First-principles data

- HfZrO₄ in P1̄, triclinic, rhodium incorporated on the hafnium sublattice, an ordered alloy: DD-RSH-CAM (remark: this charge state isn't settled) closest rhodium–oxygen distance, charge state 0 1.90 Å, Rh dopant offset from the lattice site at q = 0 0.25 Å, closest rhodium–oxygen distance, charge state -1 1.95 Å, Rh dopant offset from the lattice site at q = -1 0.30 Å, closest rhodium–oxygen distance, charge state -2 2.00 Å, Rh dopant offset from the lattice site at q = -2 0.32 Å
- WO₃ in P2₁/c, monoclinic, rhodium incorporated on the tungsten sublattice: r2SCAN meta-GGA closest rhodium–oxygen distance, charge state -2 1.86 Å, Rh dopant offset from the lattice site at q = -2 0.15 Å, closest rhodium–oxygen distance, charge state -3 1.94 Å, Rh dopant offset from the lattice site at q = -3 0.19 Å